- orthorhombic Ca₂SnO₄ (space group Imma, #74), antimony substituting for tin, in the growth limit that most favours this defect: r²SCAN with HSE06 band edges (remark: further charges may be stable) formation energy with Fermi level at valence band top (charge +1) -2.81 eV, formation energy with Fermi level at valence band top (charge -1) 4.37 eV
- triclinic Sc₁₁Nb₃O₂₄ (space group P1, #1), magnesium substituting for scandium, 1a (0.3, 0.64, 0.83): r²SCAN with HSE06 band edges transition level above valence band (+1/-1) 0.80 eV, transition level below conduction band (+1/-1) 3.73 eV
- molybdenite (MoS₂) (space group P6₃/mmc, #194), complex formed by the molybdenum vacancy and the sulfur vacancy: HSE06 (remark: another spin is within 0.1 eV) net spin moment (charge -2) 0 μB
- monoclinic Y₄Ni₆Al₂₃ (space group C2/m, #12), (010)-oriented surface, outermost layer Y₄Ni₆Al₂₃, subsurface Y₄Ni₆Al₂₃: r2SCAN work function 4.26 eV
- cubic CaPd₃Ti₄O₁₂ (space group Im-3, #204), (110)-oriented surface, outermost layer 2 O, subsurface O, from the bulk band edges: r2SCAN ionization potential 5.91 eV
- tetragonal TaNb₂Mo₃ (space group P4/mmm, #123), (001)-oriented surface, outermost layer a half-occupied layer of Nb, subsurface Mo and Nb: r2SCAN work function 3.51 eV
- Cs3(B12H12)Br (space group R-3m), (01-12) surface, ending in half a plane of Cs over 2 H, from the bulk band edges: r2SCAN ionization potential 5.62 eV
- rhombohedral PdZrF₆ (space group R-3, #148), (01-12)-oriented surface, outermost layer F, subsurface 2 F, from the bulk band edges: HSE06 ionization potential 9.52 eV
- triclinic CaBi₂F₁₂ (space group P-1, #2), (001)-oriented surface, outermost layer F, subsurface F and BiF, from the bulk band edges: r²SCAN+rVV10 electron affinity 7.56 eV
- Ge₀.₇₃₃Y₀.₂₆₇Te (space group Fm-3m, #225), random substitutional alloy: HSE06 (remark: The cell didn't keep the structure that is given, since its atoms moved up to 1.3 Å from their sites, so its values are those of a distorted form) calculated band gap 0.20 eV
- Nb₂Al₀.₅In₀.₅C (space group P6₃/mmc, #194), random substitutional alloy: r2SCAN mean nearest neighbour distances (Nb–Al) 2.95 Å, mean nearest neighbour distances (Nb–In) 2.97 Å, mean nearest neighbour distances (Al–Al) 3.09 Å, mean nearest neighbour distances (Al–In) 3.14 Å, mean nearest neighbour distances (In–In) 3.18 Å
- SrCa2LaAu4 (space group R-3m), (0001) surface, ending in half a plane of Sr over Au: r2SCAN work function 2.54 eV